First-principles data

PBEsol run on Ru (ruthenium metal) (space group P63/mmc), ordered alloy with P substituting for 1 of 16 Ru atoms, neutral Ru15P cell of symmetry Pm, in tension along [0001], other stresses relaxed (remark: the cell distorts with no load, and only one orientation of that was followed) finished: true stress at 11% tensile strain = 33.6 GPa, true stress at 12.5% tensile strain = 32.6 GPa, true stress at 15% tensile strain = 31.6 GPa
PBEsol run on Mo3Al (space group Pm-3n), Cr3Si-type structure, in tension along [110], other stresses relaxed finished: true stress at 1% tensile strain = 3.04 GPa, true stress at 2.5% tensile strain = 7.29 GPa, true stress at 5% tensile strain = 13.6 GPa, true stress at 7.5% tensile strain = 18.9 GPa, true stress at 10% tensile strain = 23.2 GPa, true stress at 12.5% tensile strain = 26.5 GPa
PBEsol run on TiN (titanium mononitride) (space group Fm-3m), ordered alloy with S substituting for 1 of 8 N atoms, neutral Ti8N7S cell of symmetry Fm-3m, in tension along [100], other stresses relaxed finished: true stress at 15% tensile strain = 30.9 GPa, true stress at 17.5% tensile strain = 30.7 GPa, true stress at 20% tensile strain = 30.0 GPa
RPBE run on ZrO2 (zirconium oxide) (space group P42/nmc), tetragonal phase, tensile loading in the [110] direction, all other stress components relaxed finished: true stress at 1% tensile strain = 3.54 GPa, true stress at 2.5% tensile strain = 8.70 GPa